Computed values

- La,Si-codoped polar orthorhombic (Pca2_1) ZrO$_2$ with La on 6.25% and Si on 3.12% of the cation sites and compensating vacancies on 1.56% of the O sites, stress-free, one quasi-random Zr29La2SiO63 cell, uniform polarization reversal with oxygen crossing the cation planes, through Pbcm: HSE06 on r²SCAN+rVV10 geometries (remark: not checked against measurements) activation barrier for ferroelectric switching 150.0 meV per formula unit
- aqueous-phase hydrolysis of the Si-O linkage by H$_3$O⁺ in the Si(OH)$_2$F-OSiH$_3$ cluster representing SiO$_2$, 3 further explicit waters, etchant at 1 mol/L, associative path: LC-ωPBE-D3(BJ)/SMD//B3LYP-D4 (remark: this method missed its lab check; the change with temperature is unreliable; probably too high, as the hydronium must stay beside the bond) base-10 logarithm of the per-bond Eyring rate in s⁻¹ at 80 °C and an etchant concentration of 1 mol L⁻¹ -1.4, base-10 logarithm of the per-bond Eyring rate in s⁻¹ at 160 °C and an etchant concentration of 1 mol L⁻¹ -0.8
- the reaction SiCH3* + H* → CH4* + Si* on Si-terminated tetragonal MoSi2(112) precovered with 14.5 O per nm², 1.24 nm² cell: harmonic transition-state theory on r²SCAN+rVV10//rev-vdW-DF2 (remark: the same calculation in rev-vdW-DF2 missed its lab check on clean surfaces' barriers; the surface itself rearranges; the layer rearranges into a higher form than its reference, and a lower one may exist; the layer has a lower arrangement that the search missed; may include a further rebuilding of the surface; the products may have a lower form, or attract) base-10 logarithm of the per-site reverse rate constant in s⁻¹ at 300 °C and unit coverages 8.8
- NH2 on S's site in free-standing monolayer 2H-WS2: r²SCAN+rVV10 + spin-orbit coupling (remark: such values missed their lab check) ε(1+/0) − E$_v$ 0.77 eV, E$_c$ − ε(1+/0) 0.95 eV, position of the +1/0 defect transition level relative to E$_{vac}$ -4.96 eV, ε(0/1-) − E$_v$ 1.74 eV, E$_c$ − ε(0/1-) -0.03 eV, position of the 0/-1 defect transition level relative to E$_{vac}$ -3.98 eV
- the 180° domain wall on (31-40) in wurtzite MgTe, an IDB* with a kink every 3½ cells, whose step moves those kinks, at -3% biaxial strain across the polar axis: r2SCAN (remark: not checked against measurements) domain wall energy density 94.7 mJ/m², Peierls barrier of the domain wall per unit area 51.5 mJ/m², polarisation difference between the two domains separated by the wall 95.0 μC/cm²
- alpha-Al$_2$O$_3$, Ir interstitial defect (Ir$_{\mathrm{i}}$), net spin 1 μB at charge +2 and 0 μB at charge +1: HSE06 (remark: from an extrapolated curve; such barriers missed their lab check, and real ones can be far lower) classical barrier for hole capture at charge state +1 (configuration-coordinate diagram) 1.30 eV
- Ru(cyclo[CH2CHCHCHCHCH]) adsorbed on Ru/Si-terminated CsCl-type RuSi(110): rev-vdW-DF2 (remark: this method missed its lab check) E$_f$ [reference phases: Ru(s), CH$_4$(g), H$_2$(g)] 6.16 eV
- Na on In's site in free-standing monolayer InSe: rev-vdW-DF2 (remark: the same atoms are lower as another defect; not checked against measurements) formation energy when neutral (from bcc Na and solid In) 0.71 eV
- diffusion of Fe along the fcc Cu Σ5 (210)[001] symmetric tilt GB: PBEsol (remark: the same calculation in r2SCAN missed its lab check) energy change on segregation from the lowest-energy site in bulk Cu (negative if energetically favourable) -0.03 eV
- 4H-SiC [P63mc], F on C's site next to a vacancy of Si, on the hexagonal site of Si and the quasi-cubic site of C, net spin 2 μB at charge +1 and 1 μB at charge 0, in a metastable form at charge 0: HISS (remark: such values missed their lab check) vertical PL energy, conduction band electron captured by the defect at q = +1 1.15 eV, E$_{opt}$ (vertical), electron photoionization to the conduction band from charge 0 2.01 eV, photon energy of vertical emission on hole capture at charge 0, if radiative 1.67 eV, vertical hole photoionization energy of the defect in charge state +1 2.53 eV
- amorphous 2:1:1 indium-gallium-zinc oxide, In atom (bonded to 5 O; 2.63 Å from the defect) at interstitial H (charge -1; as H on metal; nearest metals Zn at 1.6 Å, Zn at 1.7 Å, In at 2.6 Å, Ga at 2.9 Å and Zn at 3.2 Å): HSE06 on r²SCAN geometries (remark: such values missed their lab check, which had only other elements; a learned potential made the glass; usually not the lowest form at this charge; includes a lasting rearrangement of the glass) C_Q(¹¹⁵In) 354 MHz
- interstitial O at the coincidence interface of B20 CoSi(001) with Ta-terminated WC-type TaN(0001), most stable site, one solute atom per 1.54 nm², matched at 8:21 surface cells, rotated by 0°, TaN strained by -0.5% and -1.5%: r2SCAN (remark: an idealized interface, with no sites tried inside the TaN; may not be fully relaxed; the host has moments that may be an artifact; the interface was relaxed in a higher electronic state) minimum O-Si distance from the solute 1.78 Å, minimum O-Ta distance from the solute 2.05 Å, minimum O-Co distance from the solute 2.21 Å, Bader charge on the O solute atom -1.49 e, site volume of the O solute from Voronoi tessellation 9.9 Å³
- NiH [Fm-3m]: rev-vdW-DF2 d$_{min}$(H-H) 2.621 Å, d$_{min}$(H-Ni) 1.854 Å, d$_{min}$(Ni-Ni) 2.621 Å
- hydroxylated α-cristobalite SiO$_2$(101) with 4.9 single silanols per nm², reaction O-H* + ZrCp(NMe2)3 → O-Zr(C5H5)(NMe2)2* + HNMe2 (first ligand exchange), 1.63 nm² cell: HSE06-D3(BJ)//r²SCAN+rVV10 (remark: r2SCAN+rVV10 missed its lab check on barriers; a barrierless path may exist; a higher saddle may lie on the way; the saddle covers only a later part of the step) activation barrier relative to the start of the reaction pathway 0.22 eV, E$_{TS}$ − E(separated reactants) -1.12 eV, reverse activation barrier measured from the adsorbed final state 0.31 eV, energetic span of the reaction path, desorption included (largest rise from any state to a later one) 0.22 eV
- Ta at the (10-13)[1-210] symmetric tilt grain boundary in hcp Ru, substituting for Ru, 4.5 solute atoms per nm²: LAK + Landauer transport (remark: the same calculation in r2SCAN missed its lab check on pure metals' clean boundaries; may not be converged) excess specific resistance relative to the clean boundary 0.191 fΩ m², specific resistance 0.509 fΩ m², mean electron reflectance 47.3 %, area-normalized Landauer conductance 0.9296 ×10¹⁵ S/m²
- the reaction Cu(hfac)2* → Cu(hfac)* + hfac* on Al-terminated θ-CuAl2(001) precovered with 2.7 CH3 per nm², 1.83 nm² cell, hfac: hexafluoroacetylacetonate: r²SCAN+rVV10//rev-vdW-DF2 (remark: the same calculation in rev-vdW-DF2 missed its lab check on clean surfaces' barriers; the surface itself rearranges; it may split as it lands; the saddle has no imaginary mode on a rigid slab) activation energy from the adsorbed reactant 0.15 eV